First-principles data

crystal & space group & theory & modulus of rigidity [GPa] & Young's modulus (Y) [GPa] \\
\hline
MoP2 & Cmc21 & r²SCAN & 135 & 325 \\
tetragonal YThO$_3$I & #129 & r²SCAN & 29 & 71 \\
NaPd2 & Fd-3m & r²SCAN & 45 & 117 \\
orthorhombic Tb$_2$ZnS$_4$ & #62 & r²SCAN & 29 & 77 \\
cubic Bi$_3$Ni$_3$O$_{11}$ & #201 & r²SCAN & 81 & 212 \\
Cs16Li16Co7BO32 & P1 & r2SCAN+U & 19 & 49 \\
orthorhombic Ti$_3$N$_2$ & #71 & r²SCAN & 133 & 331 \\
hexagonal Ge$_4$TeSe$_3$ & #186 & r2SCAN+rVV10 & 21 & 52 \\
Zn3N2 & C2/m & r²SCAN & 36 & 99 \\
Hf5Si4 & P41212 & r²SCAN & 95 & 237 \\
tetragonal CsIr$_2$B$_2$ & #139 & r²SCAN & 39 & 100 \\
monoclinic InSi$_{18}$As$_6$ & #12 & r²SCAN & 20 & 51 \\
orthorhombic K$_3$GaSiO$_5$ & #33 & r²SCAN & 22 & 58 \\
NaInSn2Se2S4 & C2/m & r2SCAN+rVV10 & 20 & 49 \\
monoclinic Ti$_2$NbC$_2$ & #15 & r²SCAN & 129 & 317 \\
orthorhombic In$_3$SbSe$_3$ & #62 & r2SCAN+rVV10 & 19 & 47 \\
monoclinic Ti$_3$Ru$_3$Pt$_2$ & #10 & r²SCAN & 99 & 260 \\
tetragonal YBiO$_3$ & #129 & r²SCAN & 35 & 87 \\
monoclinic AlGeAsO$_6$ & #7 & r2SCAN+rVV10 & 153 & 381 \\
tetragonal Cu$_4$WO$_5$ & #79 & r2SCAN+U+rVV10 & 40 & 110 \\
rhombohedral B$_7$AsP$_6$ & #160 & r²SCAN & 168 & 376 \\
K2ScTe2 & P-3m1 & r2SCAN+rVV10 & 7 & 17 \\
monoclinic Hg$_2$Al$_2$Te$_5$ & #5 & r2SCAN+rVV10 & 16 & 41 \\
tetragonal Mo$_{23}$Rh$_4$Al$_3$ & #129 & r²SCAN & 114 & 298 \\